Calculated properties

Q: What does r2SCAN on r2SCAN+rVV10 geometries give for a surface Hf atom (bonded to 4 F and 4 O; 2.2 Å below the adsorbate-free surface's top heavy atom) beside reacted AlMe3 (split into CH3Al (on F) and C2H6 (with no bond to the surface)) on F-terminated m-HfO2(-111) (18.3 F nm⁻²) (0.76 nm⁻² coverage) (remark: the surface is metastable, as it has a lower form; other products may be lower)?
A: The net Bader charge of the hafnium atom in the ground state is 2.74 e.